Simulation summary

* monoclinic C6H14O6 in P2_1: r2SCAN+SOC spin-splitting energy ΔE (VB) 1 meV, spin splitting ΔCB 0.00 meV
* rhombohedral BaZn2In in R3m: DFT (r2SCAN) R at λ = 450 nm 49 %, R at λ = 550 nm 37 %, R at λ = 633 nm 56 %, R at λ = 650 nm 58 %